Calculated properties

| Crystal | Space group | Functional | Electron effective mass m* [m0] |
|---|---|---|---|
| CsLiTeBr₄Cl₂ | C2 | vdW-DF-cx | 1.44 |
| CuAgSb2Se4 | Pmn21 | DFT-PBEsol | 0.55 |